DFT results

Within PBEsol, a freestanding sheet of ScSeCl is found to have a VBM depth below vacuum of 6.00 eV.
Within r2SCAN+D3(BJ), Cu2GeS2Se(010) surface [Imm2] (11.2 Å film) is found to have a VBM depth below vacuum of 4.67 eV.
CaBiS2Cl(100) surface [C2/m] (19.7 Å film) was studied in WC, where its VBM depth below vacuum equals 5.32 eV.
Within r2SCAN, In3PAs2(100) surface [Imm2] (6.4 Å film) is found to have a VBM depth below vacuum of 5.22 eV.
Within PBEsol, the (001) face of rubidium iron sulfide (RbFeS2) [C2/c] (7.2 Å film) is found to have a VBM depth below vacuum of 4.41 eV.
Ga6PAs5(010) surface [Cm] (17.9 Å film) was studied in PBEsol, where its VBM depth below vacuum equals 4.93 eV.
The (110) face of cesium silver rhodium fluoride (Cs2AgRhF6) [Fm-3m] (6.2 Å film) was studied in r2SCAN, where its VBM depth below vacuum equals 5.29 eV.
Within MS-B86bl, a freestanding sheet of hafnium tin selenide (HfSnSe4) [P21/m] (2 layers) is found to have a VBM depth below vacuum of 5.82 eV.
Within TASK, the (010) surface of CaLaAgTe3 [P21/m] (8.7 Å film) is found to have a VBM depth below vacuum of 4.95 eV.
YAsSe(010) surface [Pnma] (7.7 Å film) was studied in HSE06, where its VBM depth below vacuum equals 5.28 eV.
Within SCAN, the (11-20) face of silver aluminum diselenide (AgAlSe2) [R-3m] (3.7 Å film) is found to have a VBM depth below vacuum of 6.16 eV.
The (001) face of zirconium tin oxide (ZrSnO4) [C2/c] (3.8 Å film) was studied in HISS, where its VBM depth below vacuum equals 8.33 eV.
Within HSE06, the (001) face of tin germanide (Sn3Ge4) [C2/m] (12.8 Å film, hydrogen-capped) is found to have a VBM depth below vacuum of 4.68 eV.
A freestanding sheet of hafnium zirconium titanium selenide (Hf2Zr2TiSe10) [Cm] (2 layers) was studied in optPBE-vdW, where its VBM depth below vacuum equals 5.63 eV.
Within HSE06, the (11-20) surface of MgCrF6 [P312] (7.2 Å film) (remark: doubtful: this k-mesh is coarse for a metal) is found to have a VBM depth below vacuum of 9.43 eV.
ilmenite nickel titanium oxide(11-20) surface [R-3] (10.0 Å film) was studied in HISS (remark: not the ground state), where its VBM depth below vacuum equals 8.24 eV.